{"formula": "monoclinic hafnium dioxide", "case": "pair made of Mg at the Hf position and Nb at the Hf position, charge -2, spin 1/2, about C1 symmetry, nucleus: Hf with 7 O at 1.99 to 2.28 Å, 3.38 Å from the atom with the most spin", "xc": "HSE06", "net spin on the atom (in its Voronoi cell) [electrons]": 0.009, "net s spin on the atom (in its PAW sphere) [electrons]": 0.001, "net d spin on the atom (in its PAW sphere) [electrons]": 0.008}